First-principles data

Calculations on ordered Cs$_{0.5}$K$_{0.5}$I (P4/mmm, no. 123) with HSE06 yield a computed band-gap energy of 4.66 eV.
With phonons alone in r2SCAN, at 300 K, we obtain for B$_2$C$_3$Y (Cmmm, no. 65) (spin-orbit: if heavy) a phonon contribution to the electrical resistivity at room temperature of 19.43 μΩ-cm and an electron MFP at room temperature (r²SCAN, incl. SOC correction if any) of 11.7 nm.
With r2SCAN+rVV10, we obtain for the CoO$_{24}$Sc$_3$W$_4$Y$_4$ (20$\bar{1}$) surface (Cc, no. 9) (ISPIN = 1) (remark: may be polar) a surface energy γ of 1.71 J m⁻².
Calculations on Mg6Sn2NH (Fm-3m) with r2SCAN yield a total magnetic moment per atom of 0.00 μB per atom.
Calculations on NaO$_2$Sc (R$\bar{3}$m, no. 166) (temperature: 300) with Boltzmann equation in PET-MAD, on a structure that the potential relaxed and DFT didn't yield an off-diagonal share of the lattice thermal conductivity at room temperature in an MLIP-based BTE calculation of 2.14 %, a 4-phonon scattering normalised by total scattering for heat-transporting modes at room temperature (phonon Boltzmann equation, MLFF) of 10.9 %, a thermal-conductivity-weighted median phonon mean free path at room temperature from the BTE with a machine-learning interatomic potential of 13.6 nm, a phonon thermal conductivity along a at room temperature from the BTE with MLIP force constants of 14.69 W m-1 K-1, a lattice thermal conductivity along the b axis at room temperature from the Boltzmann transport equation with a machine-learning potential of 14.69 W m-1 K-1 and a MLIP-based BTE lattice thermal conductivity along c at room temperature of 5.62 W m-1 K-1.
Calculations on Mg(OH)Br (P63mc) with Boltzmann equation in r2SCAN+rVV10 yield a fractional contribution of intermode tunnelling to κ$_{ph}$ at room temperature from the phonon Boltzmann equation in r2SCAN of 5.00 %, a κ$_L$,max/κ$_L$,min (r2SCAN+vdW, 300 K) of 2.5, a minimum principal component of κ$_{ph}$(300 K) from the BTE at the r²SCAN level of 2.67 W m-1 K-1, a mean relative phonon linewidth at room temperature (dispersion-corrected r2SCAN) of 5.5 % and a BTE-calculated mean phonon thermal conductivity κ$_{ph}$ at room temperature using the r²SCAN functional of 5.34 W m-1 K-1.
Calculations on LaAcO2Te (Pmmn) with r2SCAN yield an electronic part of the relative permittivity at the r²SCAN level of 5.91.
Calculations on MgPdF6 (R-3) with DD-r2SCANH with spin-orbit coupling yield a difference between the lowest direct and fundamental band gaps (E$_{dir}$ − E$_g$) in DD-r2SCANH of 0.00 eV.
Calculations on Ni$_6$O$_8$Sb (Fm$\bar{3}$m, no. 225) with r2SCAN yield a formation energy per atom of -1.10 eV atom⁻¹.
With PBEsol, with HSE06's band energies, we obtain for chalcopyrite MgSb$_2$Sn (carriers: electrons) a mobility of electrons along the most favourable axis, calculated with full matrix elements of 740 cm² V⁻¹ s⁻¹, an ab-plane electron mobility μ$_e$ for tetragonal, trigonal or hexagonal symmetry of 740 cm² V⁻¹ s⁻¹, an electron mobility along the c axis of a tetragonal, trigonal or hexagonal crystal of 600 cm² V⁻¹ s⁻¹, a weighted electron mobility μ(m*$_{DOS}$/m$_e$)^(3/2) of 230 cm² V⁻¹ s⁻¹, an electron transport relaxation time τ$_e$ of 100 fs and a thermopower magnitude at an electron density of 10¹⁸ cm⁻³ from the same model of 350 μV K⁻¹.
Calculations on Fe$_6$Sb$_5$Ta$_4$Ti (R3m, no. 160) with r2SCAN+DMFT at 600 K with a fixed double counting yield a resistivity change with the assumed scattering rate scaled by 0.1 of 1 % and a paramagnetic-state electron thermal conductivity at 600 K from dynamical mean-field theory of 0.2 W m-1 K-1.
Calculations on MgO$_3$Pt (C2/m, no. 12) with HSE06 yield a computed band-gap energy of 3.17 eV.
Calculations on BeMg$_3$S$_4$ (P$\bar{4}$3m, no. 215) (temperature: 300) with HSE06 yield a HSE06 lattice thermal conductivity κ$_{lat}$ in the c direction at room temperature from the phonon Boltzmann equation of 25.07 W m-1 K-1.
Calculations on InSbSi$_2$Te$_6$ (R3, no. 146) (temperature: 300) with Boltzmann equation in r2SCAN+rVV10 yield a BTE-calculated mean phonon thermal conductivity κ$_{ph}$ at room temperature using the r²SCAN functional of 1.73 W m-1 K-1, a minimum principal component of κ$_{ph}$(300 K) from the BTE at the r²SCAN level of 0.73 W m-1 K-1, an anisotropy factor κ$_{lat}$(max)/κ$_{lat}$(min) at room temperature from the BTE with the r2SCAN meta-GGA of 3.07, a mean phonon Γ/ω at room temperature (r2SCAN BTE) of 2.00 % and a fractional contribution of intermode tunnelling to κ$_{ph}$ at room temperature from the phonon Boltzmann equation in r2SCAN of 6.00 %.
With LDA, we obtain for the AgHg$_3$ (10$\bar{1}$2) surface (P$\bar{6}$m2, no. 187) a surface energy γ of 0.59 J m⁻².
Calculations on the Au$_2$LuMgSn$_2$ (103) surface (P$\bar{4}$m2, no. 115) with r2SCAN yield a surface energy γ of 1.14 J m⁻².
With r2SCAN, we obtain for L12 Ir$_3$Zr (Pm$\bar{3}$m, no. 221) a mass density of 17.93 g/cm³, an energy relative to the most stable decomposition products of -130 meV/atom, an energy of cohesion of 7.54 eV atom⁻¹ and a total density of states (TDOS) at E$_F$ of 0.63 per eV per atom.
Calculations on B$_2$O$_6$RhY (R$\bar{3}$, no. 148) with r2SCAN, at 300 K with vibrations yield a V(300 K) from r2SCAN with phonon contributions of 10.51 Å3/atom.
Calculations on In$_6$S$_7$ (P2$_1$/m, no. 11) with strained cells' levels (r2SCAN, without spin-orbit coupling) yield a deformation potential constant for holes of 4.2 eV.
Calculations on the ReTi$_5$Zr$_3$ ($\bar{2}$11) surface (P1, no. 1) with r2SCAN yield a surface energy γ of 2.01 J m⁻².
With r2SCAN, we obtain for In$_4$RaTe$_7$ (Pc, no. 7) (temperature: 300) a phonon thermal conductivity κ$_{ph}$ in the direction where it is highest, from the Boltzmann equation with r2SCAN at room temperature of 0.28 W m-1 K-1, an isotope-pure κ$_{ph}$ at room temperature, averaged over directions (BTE, r2SCAN) of 0.23 W m-1 K-1, a fractional four-phonon contribution to the inverse lifetime of heat-carrying phonons at room temperature from Boltzmann transport theory at the r2SCAN level of 19.2 %, a phonon mean free path at 50% cumulative lattice thermal conductivity at room temperature (BTE, r2SCAN) of 7.0 nm, a r2SCAN phonon thermal conductivity in the a direction at room temperature from Boltzmann transport theory of 0.27 W m-1 K-1 and a component of the lattice thermal conductivity tensor along b at room temperature (DFT-r2SCAN, BTE) of 0.20 W m-1 K-1.
With r2SCAN+D4, we obtain for Sc2ZrN2 (P-3m1) a shear modulus of elasticity of 72 GPa and an E of 186 GPa.
With linear response in PBEsol, we obtain for MgZn2-type ScTc$_2$ an electron-phonon coupling constant λ of 1.41.
With r2SCAN, we obtain for CsIO$_3$ (Pmn2$_1$, no. 31) a mass density of 4.96 g/cm³, an energy relative to the most stable decomposition products of -84 meV/atom and an energy of cohesion of 3.11 eV atom⁻¹. In experiments on CsIO3 (phase not stated), the density is 4.85 g/cm³ (298 K).
With r2SCAN, from the optical spectrum, we obtain for BaTe$_4$Y$_3$ (R$\bar{3}$m, no. 166) a free-carrier plasma frequency ω$_p$ of 3.98 eV.
With r2SCAN, we obtain for PbPtTi$_6$ (Pm$\bar{3}$, no. 200) a shear modulus of elasticity of 71 GPa and an E of 181 GPa.
With r2SCAN, we obtain for Bi$_2$F$_{12}$Rb$_3$Sb (Pna2$_1$, no. 33) a bulk elastic modulus of 30 GPa.
With r2SCAN, we obtain for the (01-12) surface of Y2ZrN3 (P-3m1) a surface energy γ of 1.27 J m⁻².
Calculations on the Be$_{13}$Li$_3$Pd$_2$ (11$\bar{2}$3) surface (P$\bar{6}$m2, no. 187) with PBEsol yield a surface energy γ of 2.05 J m⁻².
Calculations on MgBeS2 (Pca21) with r2SCAN yield a mass density of 2.23 g/cm³, an energy relative to the most stable decomposition products of 60 meV/atom and an energy of cohesion of 4.24 eV atom⁻¹.
Calculations on InO$_4$W (Pmn2$_1$, no. 31) (ISPIN = 1) with r2SCAN yield a mass density of 5.80 g/cm³ and an energy of cohesion of 5.66 eV atom⁻¹.
With r2SCANh, of the electrons alone, at long wavelengths, we obtain for ZnGa2SnN4 (Pc) a birefringence of 0.046 and a refr. index of 2.391.